Computed values

Compound; Case; Method; Length of the shortest carbon–oxygen bond [Å]; Longest C–O bond length [Å]; r(C-C) [Å]; Height relative to the topmost heavy atom of the surface before adsorption [Å]
clean Cu(100); C atom (bonded to 2 O and C) of intact adsorbed acetic acid, adsorption density 0.99 nm⁻²; r2SCAN+rVV10; 1.23; 1.32; 1.49; 3.1